First-principles data

[DFT (PBE)] orthorhombic TaTiV2Si8 [C222, #21]: average distance from Ta to its 10 nearest neighbors = 2.670 Å
[r2SCAN meta-GGA] monoclinic TiTaSi4 [P2_1/m, #11]: average distance from Ta to its 10 nearest neighbors = 2.697 Å
[DFT (PBE)] triclinic TaNbRe2Si8 [P-1, #2]: average distance from Ta to its 10 nearest neighbors = 2.651 Å